First-principles data

When a nearest-neighbor Zr$_\text{Al}$–V$_\text{N}$ pair in aluminum nitride (charge 0, spin 1, about Cs symmetry, nucleus: Zr with 4 N at 2.10 to 2.86 Å, part of the defect and with the most spin) is calculated with DD-PBE0 on HSE06 geometries (remark: not checked against measurements), the e²qQ/h (⁹¹Zr) is 20.5 MHz.

We ran PBE0-D4//rev-vdW-DF2 on solid Lu(C2H12B2N)3(thf) (C2H12B2N has SMILES [BH3-][N+]([BH3-])(C)C) (molecular crystal, sp. gr. P21/c, Z(primitive) = 4) (remark: the same calculation in rev-vdW-DF2 missed its lab check on differences between like compounds) and found that its ΔH$_{sub}$(298 K) is 124.5 kJ mol⁻¹.

We ran r2SCAN on an O vacancy near the amorphous SiO$_{2}$/β-Ga$_{2}$O$_{3}$(010) interface (0.8 Å into the β-Ga2O3 from interface 1, at a site bonded to 2 Ga + 1 Si, Fermi level at the VBM of β-Ga2O3, against O2 molecules) (remark: one site in one model; not checked against measurements) and found that its formation energy (q = +1) is 3.36 eV and its formation energy (q = 0) is 5.28 eV.

We ran HSE06-D3(BJ) on r2SCAN+rVV10 geometries on one Cl atom on a free-standing trigonal-prismatic (1H) WS$_{2}$ monolayer with one missing S in each face at the closest possible spacing (remark: r2SCAN+rVV10 missed the one such barrier measured; bonds of the sheet break open; partly strain, at r2SCAN+rVV10's lattice constant) and found that its ΔE from the free atom to the saddle point for through-sheet diffusion is 0.19 eV, its E$_{TS}$ for penetration relative to ½ Cl$_{2}$ is 1.50 eV and its transition-state energy for passing through, relative to an adatom on the pristine sheet is 0.95 eV.

We ran harmonic transition-state theory on RPBE//rev-vdW-DF2 on the reaction Ru(hfac)2(CO)2* → Ru(CF3C(O)CC(CF3)O)(hfac)(CO)2* + H* on Ru(0001) precovered with 13.2 Al per nm² (1.59 nm² cell, hfac: hexafluoroacetylacetonate) (remark: the surface itself rearranges; an adsorbed state may be short-lived; the barrier may be too high, as the path starts above the reactants' lowest state; the layer rearranges into a higher form than its reference, and a lower one may exist; the search may have missed a lower arrangement of the layer; may be too fast, as any rise to the separated fragments isn't counted) and found that its log10(k$_{1}$/s⁻¹), forward step, T = 200 °C is -6.1, its log10(k$_{1}$/s⁻¹), forward step, T = 300 °C is -2.8 and its log10(k$_{1}$/s⁻¹), forward step, T = 400 °C is -0.5.

We ran optB86b-vdW on r2SCAN geometries on Be diffusion by exchange with a vacancy in TiAlN$_{2}$ (I4$_{1}$/amd) (alloy with ordered site occupancy, diffusing atom at a N lattice site, forming a pair with a missing N atom) (remark: not checked against measurements; activation energies built on it missed their lab check) and found that its activation energy for migration in the [010] direction is 2.16 eV, its upper bound on the migration barrier for three-dimensional diffusion is 2.17 eV and its highest saddle-point energy for solute jumps, relative to the most stable solute–vacancy pair is 1.30 eV.

We ran rev-vdW-DF2 on the band of the umbrella of CH3 bonded to Hf (one mode per cell) at the reacting site after the step O-H* + Hf(MeCp)2Me(OMe) → O-Hf(MeCp)2Me* + MeOH on hydroxylated (101) face of α-cristobalite SiO$_{2}$ with 4.9 OH nm⁻² present as single silanols (supercell cross-section 1.6 nm²) (remark: such values missed their lab check in r2SCAN+rVV10; the product may have lower forms) and found that its wave number (harmonic) is 1116 cm^-1.

When one impact of a neutral 25 eV H atom on initially bare Si(100), with buckled dimers (p(2×2)), after adding 13.5 F per nm² (incident along the normal, on a line that passes 0.72 Å from F 1.0 Å above the top and 1.81 Å from Si 0.2 Å below the top, slab at 0 K, depths below the host's highest atom, negative above it) is calculated with r2SCAN molecular dynamics (remark: one trajectory, not a mean), the distance from the projectile to the nearest atom at 5.7 fs is 1.41 Å, the distance from the projectile to the nearest atom at 6.6 fs is 1.01 Å, the distance from the projectile to the nearest atom at 12.5 fs is 0.78 Å, the distance from the projectile to the nearest atom at 15.4 fs is 1.51 Å, the distance from the projectile to the nearest atom at 25.3 fs is 1.25 Å and the distance from the projectile to the nearest atom at 34.7 fs is 1.80 Å.

We ran rev-vdW-DF2 on an ordered monolayer of the amine C6H7N (R-NH2 → RNH2*, R = phenyl) on bare RuO2(110) (2.55 molecules per nm², 1 per cell) (remark: not checked against measurements; r2SCAN+rVV10's magnetism here may be an artefact) and found that its bare-surface work function Φ$_{0}$ is 5.68 eV.

We ran RPBE//rev-vdW-DF2 on the splitting of Mo(PF$_{3}$)$_{6}$* into Mo(PF$_{3}$)$_{5}$* and PF$_{3}$* on the Mo$_{5}$Si$_{3}$(110) surface with silicon as the outermost layer (remark: the reactant is unbound in this method, so this means little) and found that its transition-state energy relative to the adsorbed reactant is 1.61 eV.

We ran RPBE//r2SCAN+rVV10 on a neutral N atom on Ge's site in hydrogen-terminated Ge(111) surface (periodic surface cell, 1.25 nm²) (remark: r2SCAN+rVV10 missed its lab check) and found that its E$_{seg}$(8→1) (negative = favourable) is -1.39 eV, its segregation energy from layer 8 to the first subsurface layer (negative if favourable) is -0.45 eV, its energy of the substituent in layer 3 relative to layer 8 (negative if favourable) is -0.24 eV, its E$_{seg}$, L8 → L4 (negative if favorable) is -0.02 eV and its E$_{seg}$(8→1) with the site's H desorbed as ½ H$_{2}$ (negative = favourable) is -1.02 eV.

We ran CCSD(T)//ωB97X-D3(BJ) on the gas-phase dissociative ionization e⁻ + Se(NHMe)(NEtMe) → Se(NEtMe) + NHMe⁺ (rearranged) + 2 e⁻ (remark: not checked against measurements) and found that its reaction threshold energy from thermochemistry at 0 K is 8.02 eV.

When gaseous Cr(thd)3 (from the crystal with space group C2/c, 4 formula units per primitive cell, hypothetical packing copied from the Sc analogue, an ordered model of a disordered crystal) is calculated with r2SCAN on geometries relaxed in each spin, the energy of the S = 1/2 state relative to the S = 3/2 state is 107 kJ mol⁻¹.

When the reaction Zr(C2H4)Cl3* → ZrCl3* + C2H4* on Al-terminated D023-ZrAl3(110) is calculated with harmonic transition-state theory on optB88-vdW//rev-vdW-DF2 (remark: the same calculation in rev-vdW-DF2 missed its lab check on barriers), the log10(k$_{1}$/s⁻¹), forward step, T = 200 °C is 1.5, the log10(k$_{1}$/s⁻¹), forward step, T = 300 °C is 3.5, the log10(k$_{1}$/s⁻¹), forward step, T = 400 °C is 5.0 and the log10 of the site-normalized backward rate constant in s⁻¹ at unit coverages, 300 °C is 7.3.

When an In atom (neighbours O at 2.11, 2.17, 2.17, 2.18 and 2.21 Å; nearest metal Ga at 3.11 Å; 2.64 Å from the defect) at an O vacancy with one H 3.4 Å away (charge 0; as H on metal; the missing O was bonded to 3 In and 1 Zn; the metals nearest to the vacant site are Ga at 1.7 Å, In at 1.8 Å, In at 2.3 Å, Zn at 2.9 Å and In at 3.6 Å) in amorphous oxide with a metal composition of In:Ga:Zn = 2:1:1 is calculated with LAK on r2SCAN geometries (remark: not checked against measurements; a learned potential made the glass; the isotropic part lacks core polarization; this form is never the stable one in HSE06), the isotropic hyperfine constant A$_{iso}$ of ¹¹⁵In is 119 MHz, the ¹¹⁵In hyperfine coupling tensor principal component (smallest in magnitude) is 114 MHz, the ¹¹⁵In A-tensor principal value (middle by absolute value) is 115 MHz and the largest-magnitude principal value of the ¹¹⁵In hyperfine tensor is 127 MHz.

When the recoil ejection of H2O from the surface of reconstructed OH-terminated amorphous InGaZnO$_{4}$ surface with 5.2 HCl/nm² added (single trajectory, 1.122 eV kick to the whole H$_{2}$O along the outward normal, not covalently bound, O 1.08 Å below the topmost atom, 1.16 nm² surface cell at 0 K) is calculated with r2SCAN molecular dynamics (remark: may be off, as the trajectory didn't conserve energy well; a learned potential made the glass), the largest substrate-atom displacement u$_{max}$ at the instant the emitted H$_{2}$O gets clear is 1.36 Å.

We ran HSE06 on a nearest-neighbor Ca$_\text{Y}$–Si$_\text{Y}$ pair in C-type yttrium(III) oxide (charge -1, spin 1/2, on the Y site with 6 O at a mean 2.28 Å and the Y site with 6 O at a mean 2.28 Å, about C1 symmetry, nucleus: O with 4 Y at 2.22 to 2.37 Å, 2.37 Å from the atom with the most spin) (remark: this charge is never the stable one) and found that its ¹⁷O A-tensor eigenvalue of smallest magnitude is -13.8 MHz, its oxygen-17 hyperfine interaction tensor eigenvalue with the middle absolute value is -14.2 MHz, its oxygen-17 hyperfine interaction tensor eigenvalue farthest from zero is -23.2 MHz and its core-polarisation term of the isotropic ¹⁷O HFCC is 1.93 MHz.

We ran rev-vdW-DF2 on an ordered monolayer of the carboxylic acid C7HF5O2 (R-COOH → RCOO* + H*, R = pentafluorophenyl, H* on a surface anion) on bare monoclinic HfO2(-111) (2.29 molecules per nm², 1 per cell) and found that its mean molecule–substrate bond count is 2 per molecule and its average adsorbate–substrate bond length d(O–Hf) is 2.21 Å.

We ran r2SCAN on Zn2SnO4 (P4122) with Mo on 25% of the Sn sites (3.1×10²¹ cm⁻³) (periodic array of neutral dopants, at the undoped r2SCAN lattice, no spin-orbit coupling) (remark: not checked against measurements) and found that its calculated mean in-gap impurity-band position ⟨E$_{IB}$⟩ − E$_{VBM}$ (majority spin) is 1.79 eV, its calculated lower edge of the spin-up (majority) impurity band in the bandgap relative to E$_{V}$ is 1.63 eV, its calculated majority-spin in-gap impurity band maximum above the valence band edge is 1.93 eV, its majority-spin in-gap impurity band (IB) filling factor is 100 %, its Mo character of the majority-spin in-gap impurity band is 73 % and its fraction of the majority-spin in-gap impurity band localized on the nearest neighbors of Mo is 16 %.

When a Ga atom (bonded to 3 N at 1.97 to 2.10 Å and 1 Ga at 2.67 Å; 1.8 Å from the defect's centre; 6.4 Å into the GaN from the interface at the Ga face (0001) of GaN) at an N vacancy (charge -1; 6.2 Å into the GaN from the interface at the N face (000-1) of GaN) in a stack of pseudomorphic Al$_{0.25}$Ga$_{0.75}$N layer on a GaN(0001) substrate is calculated with PBEsol ΔSCF on HSE06 geometries (remark: atoms' shifts narrowly missed their lab check; one small model of the interface; the alloy is an ordered stand-in), the defect-induced shift in the Ga 2p binding energy of the same atom is -0.78 eV, the Ga 2p binding-energy shift excluding final-state screening, vs. the same atom with no defect is -0.24 eV and the Ga 2p ΔBE, final-state part (with defect minus without, same atom) is -0.54 eV.

When a nearest-neighbor Al$_\text{Hf}$–La$_\text{Hf}$ pair in ordered Hf$_{0.5}$Zr$_{0.5}$O$_{2}$ (Pc) (polar orthorhombic phase, Hf and Zr in alternate (001) planes, charge -2, atom: Al with 5 O at 1.83 to 2.15 Å, part of the defect) is calculated with r2SCAN ΔSCF (remark: such values missed their lab check, which had only other elements), the Al 2p BE shift referenced to the aluminum-on-hafnium defect with charge -1 is -0.23 eV, the Al 2p BE shift due to initial-state effects, relative to the Al-on-Hf defect at q = -1 is -0.25 eV and the final-state component of the Al 2p CLS (vs. Al_Hf with q = -1) is 0.02 eV.

When an ordered monolayer of the sulfonic acid C8H18O3S (R-SO3H → RSO3* + H*, R = octyl, H* on a surface anion) on unpassivated (010) face of β-Ga$_{2}$O$_{3}$ (2-molecule cell, 2.91 molecules/nm²) is calculated with rev-vdW-DF2, the n(gauche) for the tail bonds is 0 per cell, the mean molecule–substrate bond count is 1.5 per molecule and the average adsorbate–substrate bond length d(O–Ga) is 1.92 Å.

When an O vacancy with added NH near the interface of amorphous HfO$_{2}$ on amorphous SiO$_{2}$ (0.3 Å deep in a-HfO$_{2}$, measured from interface 1) is calculated with r2SCAN (remark: one site in one model; a lower structure may be missing; not checked against measurements), the binding energy (positive if bound) relative to a free NH radical, charge +2 before and after is 1.98 eV, the energy gain upon attaching a gas-phase NH radical (E$_{F}$ − E$_{VBM}$ = 0 in amorphous HfO$_{2}$) is 1.98 eV and the binding energy relative to an isolated NH radical (positive if bound) with the Fermi level at midgap of amorphous HfO$_{2}$ is 5.94 eV.

We ran RPBE//r2SCAN+rVV10 on the etch step *GaCl2 + *N + HF(g) + HF(g) → *GaCl2-F + *N-H + HF(g), where F is shared with Ga and Ga (HF splitting its H-F bond over GaCl2 and N, with a second HF as the proton's relay) on GaN(0001):Cl (3 Cl per 4 top Ga) (1.05 nm^2 surface supercell) (remark: not checked against measurements; the polar slab has an unscreened field) and found that its co-adsorption energy of both molecules before reaction (negative if bound) is 0.29 eV.